Calculated properties

When CdSnSTe (No. 123) (on the lattice of PbSnSTe) is calculated with DFT (r2SCAN), the average nearest-neighbour interatomic distance is 3.093 Å and the average of the 6 shortest interatomic distances from the Cd site is 3.103 Å.
We ran revPBE on Na2H8AsPO10 (No. 6) (at 9 GPa) and found that its theoretical energy band gap is 5.07 eV.